Calculated properties

- triclinic Yb2Zn(SO4)2(TeO3)2 (P-1, no. 2): r2SCAN modulus of rigidity (G) 26.7 GPa, elastic modulus (E) 66.3 GPa, Poisson's ratio 0.24, volumetric mass density 5.30 g/cm3, inverse volume compressibility 36.7 GPa, elastic anisotropy index Aᵁ 1.7
- Sc2InN (Cmcm): r2SCAN modulus of rigidity (G) 75.0 GPa, elastic modulus (E) 182 GPa, Poisson's ratio 0.22, volumetric mass density 5.39 g/cm3, inverse volume compressibility 105 GPa, elastic anisotropy index Aᵁ 0.35
- monoclinic Sr8Pd2Au (C2/m, no. 12): r2SCAN modulus of rigidity (G) 8.9 GPa, elastic modulus (E) 23.4 GPa, Poisson's ratio 0.31, volumetric mass density 4.02 g/cm3, inverse volume compressibility 20.3 GPa, elastic anisotropy index Aᵁ 1.9
- NiMn2Se3 (P21/m): r2SCAN+rVV10 modulus of rigidity (G) 25.5 GPa, elastic modulus (E) 63.3 GPa, Poisson's ratio 0.24, volumetric mass density 5.81 g/cm3, inverse volume compressibility 38.9 GPa, elastic anisotropy index Aᵁ 0.65
- trigonal Cs2LiRhH6 (P-3m1, no. 164): r2SCAN modulus of rigidity (G) 10.2 GPa, elastic modulus (E) 25.6 GPa, Poisson's ratio 0.26, volumetric mass density 3.79 g/cm3, inverse volume compressibility 17.6 GPa, elastic anisotropy index Aᵁ 2.3
- hexagonal NdAgSn (P6_3mc, no. 186): r2SCAN modulus of rigidity (G) 42.8 GPa, elastic modulus (E) 107 GPa, Poisson's ratio 0.26, volumetric mass density 8.09 g/cm3, inverse volume compressibility 71.7 GPa, elastic anisotropy index Aᵁ 0.19
- rhombohedral Sc4Ni2CuZn (R-3m, no. 166): r2SCAN modulus of rigidity (G) 42.3 GPa, elastic modulus (E) 112 GPa, Poisson's ratio 0.32, volumetric mass density 5.33 g/cm3, inverse volume compressibility 102 GPa, elastic anisotropy index Aᵁ 0.03
- triclinic Gd3(BO3)S3 (P-1, no. 2): r2SCAN modulus of rigidity (G) 48.0 GPa, elastic modulus (E) 124 GPa, Poisson's ratio 0.29, volumetric mass density 6.14 g/cm3, inverse volume compressibility 97.4 GPa, elastic anisotropy index Aᵁ 0.16
- hexagonal CoAl6Ge2 (P-62m, no. 189): r2SCAN modulus of rigidity (G) 55.7 GPa, elastic modulus (E) 140 GPa, Poisson's ratio 0.25, volumetric mass density 4.29 g/cm3, inverse volume compressibility 94.0 GPa, elastic anisotropy index Aᵁ 0.33
- orthorhombic Cr2IrAl2B2 (Cmmm, no. 65): r2SCAN modulus of rigidity (G) 176 GPa, elastic modulus (E) 425 GPa, Poisson's ratio 0.21, volumetric mass density 8.42 g/cm3, inverse volume compressibility 245 GPa, elastic anisotropy index Aᵁ 0.03
- tetragonal HgCdGeSe4 (I-4, no. 82): r2SCAN+rVV10 modulus of rigidity (G) 18.1 GPa, elastic modulus (E) 46.9 GPa, Poisson's ratio 0.30, volumetric mass density 6.31 g/cm3, inverse volume compressibility 37.6 GPa, elastic anisotropy index Aᵁ 1.2
- Ni2AlGe3 (C2221): r2SCAN modulus of rigidity (G) 82.8 GPa, elastic modulus (E) 206 GPa, Poisson's ratio 0.24, volumetric mass density 7.00 g/cm3, inverse volume compressibility 133 GPa, elastic anisotropy index Aᵁ 0.03
- tetragonal MnPd3 (I4/mmm, no. 139): r2SCAN modulus of rigidity (G) 53.1 GPa, elastic modulus (E) 143 GPa, Poisson's ratio 0.35, volumetric mass density 10.4 g/cm3, inverse volume compressibility 159 GPa, elastic anisotropy index Aᵁ 1.6
- monoclinic Ag5In2Ga2 (C2/m, no. 12): r2SCAN modulus of rigidity (G) 12.9 GPa, elastic modulus (E) 36.6 GPa, Poisson's ratio 0.42, volumetric mass density 8.75 g/cm3, inverse volume compressibility 68.1 GPa, elastic anisotropy index Aᵁ 13
- tetragonal MnPd12In3 (P4/mmm, no. 123): r2SCAN modulus of rigidity (G) 44.2 GPa, elastic modulus (E) 122 GPa, Poisson's ratio 0.37, volumetric mass density 11.1 g/cm3, inverse volume compressibility 161 GPa, elastic anisotropy index Aᵁ 2.1
- cubic BaRhSb (P2_13, no. 198): r2SCAN+rVV10 modulus of rigidity (G) 19.3 GPa, elastic modulus (E) 52.6 GPa, Poisson's ratio 0.36, volumetric mass density 6.98 g/cm3, inverse volume compressibility 64.6 GPa, elastic anisotropy index Aᵁ 0.10
- orthorhombic UO2(H3PO2)(H2PO2)2 (P2_12_12_1, no. 19): r2SCAN modulus of rigidity (G) 10.9 GPa, elastic modulus (E) 26.7 GPa, Poisson's ratio 0.23, volumetric mass density 3.42 g/cm3, inverse volume compressibility 16.0 GPa, elastic anisotropy index Aᵁ 0.39
- trigonal Mn2Rh3Ge (P-3m1, no. 164): r2SCAN modulus of rigidity (G) 96.3 GPa, elastic modulus (E) 248 GPa, Poisson's ratio 0.29, volumetric mass density 9.86 g/cm3, inverse volume compressibility 195 GPa, elastic anisotropy index Aᵁ 0.13
- monoclinic Sr3Be2O5 (P2_1/c, no. 14): r2SCAN modulus of rigidity (G) 48.9 GPa, elastic modulus (E) 120 GPa, Poisson's ratio 0.23, volumetric mass density 4.31 g/cm3, inverse volume compressibility 60.5 GPa, elastic anisotropy index Aᵁ 2.0
- monoclinic La3Te2S (C2/m, no. 12): r2SCAN+rVV10 modulus of rigidity (G) 31.1 GPa, elastic modulus (E) 80.7 GPa, Poisson's ratio 0.30, volumetric mass density 6.32 g/cm3, inverse volume compressibility 65.9 GPa, elastic anisotropy index Aᵁ 3.2
- tetragonal HfNi2Rh (P4/mmm, no. 123): r2SCAN modulus of rigidity (G) 103 GPa, elastic modulus (E) 265 GPa, Poisson's ratio 0.29, volumetric mass density 12.3 g/cm3, inverse volume compressibility 206 GPa, elastic anisotropy index Aᵁ 0.42
- rhombohedral LiTaO3 (R-3c, no. 167): r2SCAN modulus of rigidity (G) 112 GPa, elastic modulus (E) 273 GPa, Poisson's ratio 0.22, volumetric mass density 7.39 g/cm3, inverse volume compressibility 165 GPa, elastic anisotropy index Aᵁ 0.44; vs observed: LiTaO3 (R3c): Young's modulus 200 GPa (approximate value), density 7450 kg/m³ (single crystal, trigonal 3m); LiTaO3 (trigonal, R3c): shear modulus 92.02 GPa (298 K, Hill average of single-crystal elastic constants), Poisson's ratio 0.207 (298 K, Hill average of single-crystal elastic constants), bulk modulus 126.36 GPa (298 K, Hill average of measured adiabatic single-crystal elastic constants)
- cubic Ti6PdGe (Pm-3, no. 200): r2SCAN modulus of rigidity (G) 62.2 GPa, elastic modulus (E) 162 GPa, Poisson's ratio 0.30, volumetric mass density 6.05 g/cm3, inverse volume compressibility 137 GPa, elastic anisotropy index Aᵁ 0.05
- vivianite (Fe3(PO4)2·8H2O): r2SCAN+U+rVV10 modulus of rigidity (G) 27.4 GPa, elastic modulus (E) 69.5 GPa, Poisson's ratio 0.27, volumetric mass density 2.79 g/cm3, inverse volume compressibility 46.2 GPa, elastic anisotropy index Aᵁ 0.75; vs observed: density 2.68 g/cm³
- cubic Ca12Zn6Al (Im-3, no. 204): r2SCAN modulus of rigidity (G) 15.7 GPa, elastic modulus (E) 39.7 GPa, Poisson's ratio 0.26, volumetric mass density 2.63 g/cm3, inverse volume compressibility 27.7 GPa, elastic anisotropy index Aᵁ 0.01
- tetragonal Ca4Ag3Au (P4/mmm, no. 123): r2SCAN modulus of rigidity (G) 16.5 GPa, elastic modulus (E) 43.9 GPa, Poisson's ratio 0.33, volumetric mass density 5.74 g/cm3, inverse volume compressibility 43.5 GPa, elastic anisotropy index Aᵁ 0.17
- BiAlS2 (C2/c): r2SCAN modulus of rigidity (G) 26.9 GPa, elastic modulus (E) 72.2 GPa, Poisson's ratio 0.34, volumetric mass density 5.66 g/cm3, inverse volume compressibility 75.6 GPa, elastic anisotropy index Aᵁ 8.2
- triclinic C2H12Cl2N8O10Sr (P-1, no. 2): r2SCAN+rVV10 modulus of rigidity (G) 8.0 GPa, elastic modulus (E) 21.4 GPa, Poisson's ratio 0.34, volumetric mass density 2.17 g/cm3, inverse volume compressibility 21.6 GPa, elastic anisotropy index Aᵁ 0.83
- V4AuGaC2 (P-6m2): r2SCAN modulus of rigidity (G) 114 GPa, elastic modulus (E) 286 GPa, Poisson's ratio 0.26, volumetric mass density 8.50 g/cm3, inverse volume compressibility 199 GPa, elastic anisotropy index Aᵁ 0.05
- tetragonal Cu10ZnFe4Sn5S20 (I-42m, no. 121): r2SCAN modulus of rigidity (G) 29.9 GPa, elastic modulus (E) 79.4 GPa, Poisson's ratio 0.33, volumetric mass density 4.54 g/cm3, inverse volume compressibility 76.5 GPa, elastic anisotropy index Aᵁ 1.0
- monoclinic Zn4V2O9 (P2_1, no. 4): r2SCAN modulus of rigidity (G) 36.4 GPa, elastic modulus (E) 98.3 GPa, Poisson's ratio 0.35, volumetric mass density 4.67 g/cm3, inverse volume compressibility 109 GPa, elastic anisotropy index Aᵁ 0.12
- orthorhombic Sr2FeInO5 (Cmc2_1, no. 36): r2SCAN+U modulus of rigidity (G) 56.4 GPa, elastic modulus (E) 144 GPa, Poisson's ratio 0.28, volumetric mass density 5.72 g/cm3, inverse volume compressibility 105 GPa, elastic anisotropy index Aᵁ 0.25